Computed values

Calculations on Mo2Ni in I4/mcm with PBEsol yield a minimum optical phonon frequency ω_min at the Γ point (imaginary modes negative) of 134.9 cm-1.